Q: What does r2SCAN meta-GGA give for Sc3Al2InN6 (space group C2/m)?
A: The electron effective mass m* is 0.33 m_e.